Computed values

Q: What does PBEsol on HSE06 geometries give for Au substituting for Si (AuSi) in 4H-SiC (P6₃mc, hexagonal) (4H polytype, charge -1, spin 1, on the hexagonal site of Si, about Cs symmetry, nucleus: Si with 4 C at 1.81 to 1.90 Å, 3.06 Å from the atom with the most spin, mean of 3 alike) (remark: the ground state is unsure)?
A: The net spin on the atom (in its Voronoi cell) is 0.010 electrons.

Task: estimate the r2SCAN on HSE06 geometries result for the Hf-La pair (HfAl–LaAl) in α-Al₂O₃ (R-3c, rhombohedral) (charge 0, spin 1/2, about C3 symmetry, nucleus: Hf with 6 O at 2.06 to 2.11 Å, part of the defect and with the most spin).
Answer: net spin on the atom (in its Voronoi cell) 0.512 electrons

Task: estimate the DD-PBE0 on HSE06 geometries result for the Sn-W pair (SnHf–WHf) in monoclinic HfO₂ (charge +1, spin 1/2, about C1 symmetry, nucleus: Hf with 7 O at 2.04 to 2.29 Å, 3.42 Å from the atom with the most spin).
Answer: net spin on the atom (in its Voronoi cell) 0.005 electrons

Q: What does r2SCAN on HSE06 geometries give for an In-on-P antisite (InP) in zinc-blende InP (charge 0, spin 1, about C3v symmetry, nucleus: P with 4 In at 2.55 to 2.56 Å, 8.37 Å from the atom with the most spin, mean of 6 alike)?
A: The net spin on the atom (in its Voronoi cell) is 0.019 electrons.

Task: estimate the PBEsol on HSE06 geometries result for Pt on Ga's site in wurtzite GaN (P63mc) (charge +1, spin 1, about Cs symmetry, nucleus: Pt with 4 N at 1.99 to 2.11 Å, part of the defect and with the most spin) (remark: the ground state is unsure).
Answer: net spin on the atom (in its Voronoi cell) 0.832 electrons

Task: estimate the PBEsol on HSE06 geometries result for vanadium (V, which isn't a vacancy) on Zr's site in monoclinic ZrO2 (P21/c) (charge 0, spin 1/2, about C1 symmetry, nucleus: Zr with 7 O at 2.04 to 2.29 Å, 3.15 Å from the atom with the most spin).
Answer: net spin on the atom (in its Voronoi cell) 0.004 electrons

Q: What does r2SCAN on HSE06 geometries give for Mn substituting for Sn (MnSn) in rutile SnO₂ (P4₂/mnm, tetragonal) (charge -1, spin 2, about C2h symmetry, nucleus: Sn with 6 O at 2.00 to 2.08 Å, 3.71 Å from the atom with the most spin, mean of 2 alike)?
A: The net spin on the atom (in its Voronoi cell) is 0.004 electrons.

Q: What does r2SCAN on HSE06 geometries give for the N-W pair (NO–WHf) in ordered Hf₀.₅Zr₀.₅O₂ (Pc, monoclinic) (polar orthorhombic phase, Hf and Zr in alternate (001) planes, charge -1, spin 1, on the O site with 2 Hf and 2 Zr at a mean 2.19 Å, about C1 symmetry, nucleus: Zr with 7 O at 2.04 to 2.25 Å, 3.44 Å from the atom with the most spin)?
A: The net spin on the atom (in its Voronoi cell) is 0.007 electrons.